## Ga3N2P [Imm2], (100) surface, 6.8 Å film
HSE06 results
EA: 3.5 eV

## Ga4In2Te3S3, point defect Bi_Te (next to 3 Ga) in a sheet, site fraction 1/9
r2SCAN results
remark: doubtful
work function φ: 5.6 eV

## W3Ta4Ti4 [C2/m, No. 12]
MACE-MPA-0 (machine-learned potential) results
E_f: 0.0 eV atom⁻¹

## (001) WNb surface [P4/nmm, No. 129], thickness t = 12.9 Å
r2SCAN+SOC results
γ_surf: 3.0 J/m^2